First-principles data

## reaction Co(Me-amd)* → Co* + Me-amd* on Co/Si-terminated CoSi(100), Me-amd: N,N'-dimethylacetamidinate
harmonic transition-state theory on RPBE//rev-vdW-DF2 results
log10 k_fwd (s⁻¹) at 200 °C: 6.9
log10 k_fwd (s⁻¹) at 300 °C: 8.0
log10 k_fwd (s⁻¹) at 400 °C: 8.7
log₁₀(k_−1/s⁻¹), reverse step, per site with θ = 1 for each reacting adsorbate, T = 300 °C: 9.0

## sublimation Al2(C8H15N2)2(Et)4(s) → Al2(C8H15N2)2(Et)4(g) (C8H15N2 has SMILES CCC(C)N=C1CCC[N-]1), crystalline molecular solid, P21/c symmetry, primitive-cell Z = 2
rev-vdW-DF2 results
remark: this method missed its lab check on differences between like compounds; this functional's sublimation energies depend on the pseudopotentials
electronic sublimation energy (no vibrational corrections): 166.9 kJ/mol
Δ_subH at 298 K (approximated by static Δ_subE − 2RT): 161.9 kJ/mol
static sublimation energy without molecular relaxation: 174.9 kJ/mol
intramolecular energy change on going from the crystal conformation to the relaxed gas-phase conformation: -8.0 kJ/mol

## dissociative electron capture by gaseous CF2BrCF2Br to give CF2BrCFBr + F⁻, parent molecule: 1,2-dibromotetrafluoroethane
CCSD(T)//ωB97X-D3(BJ) results
remark: not checked against measurements
thermochemical threshold Eth(0 K): 1.54 eV

## the gas-phase dissociation GeCl2(NHMe2) → GeCl(NHMe2) + Cl
B2GP-PLYP-D3(BJ)//ωB97X-D3(BJ) results
remark: not checked against measurements
bond dissociation energy D_0: 4.15 eV

## cluster of 5 W atoms on TiN(111) where the next N layer is replaced in full by NH, without surface reaction
r²SCAN+rVV10 results
remark: this method missed its lab check; rests on an intact structure that is metastable against reacting with the surface; an idealized termination
energy of the heaped or upright form less the flat-lying form: -4.60 eV

## amorphous Al2O3 with 7.2 OH per nm², reaction Ru(cymene)(chd) → Ru(cymene)* + chd (Ru(cymene)(chd) = (1,3-cyclohexadiene)(p-cymene)ruthenium), 1.11 nm² cell, gas at 10 Pa
transition-state theory on rev-vdW-DF2//r²SCAN+rVV10 results
remark: this method missed its lab check on sticking probabilities; a lower path may exist; crowded by its periodic images; includes a surface proton's move; one patch of a glass that a learned potential made; other bonds change too; the adsorbed product is no minimum; the products lie above the transition state; the saddle may be that of another motion; the slab has a lower form; with estimated vibrations
log10 of the site-normalised net rate (s⁻¹) at 150 °C, parallel reactions not considered: -31.2
log10 of the site-normalised net rate (s⁻¹) at 250 °C, parallel reactions not considered: -25.3
log10 of the site-normalised net rate (s⁻¹) at 350 °C, parallel reactions not considered: -21.2
log10 of the site-normalised net rate (s⁻¹) at 450 °C, parallel reactions not considered: -18.3

## SnO2:Br (P42/mnm, 3.12% of the O sublattice, [Br] = 1.7×10²¹ cm⁻³), periodic array of neutral dopants, at the undoped r2SCAN lattice, site symmetry m
r²SCAN results
remark: not checked against measurements; another form is close in energy, and other methods may prefer it
(c − c₀)/c₀ expected on cell optimisation: 0.940 %
in-plane lattice strain (⊥ c) on relaxing the cell: 1.429 %
dopant lattice expansion coefficient β = (Δa/a)/N: 7.34 Å³
calculated strain-only band gap change ΔEg on doping: -0.427 eV

## Cu2O(100) with bridging OH at an areal density of 5.6/nm², standing in for copper's native oxide, H2 adsorbed on a full inhibitor layer of acetylacetone (enol) (bound by Hacac + OH* → C5H7O2* + H2O; 2.8 per nm²), supercell area of 1.43 nm²
transition-state theory on HSE06-D3(BJ)//r²SCAN+rVV10 results
remark: r2SCAN+rVV10 missed its lab check on layers' densities and losses
log10 of the molecular desorption rate constant in s⁻¹ at 150 °C: 12.5
log10 of the molecular desorption rate constant in s⁻¹ at 250 °C: 12.5
log10 of the molecular desorption rate constant in s⁻¹ at 350 °C: 12.4
log10 of the molecular desorption rate constant in s⁻¹ at 450 °C: 12.3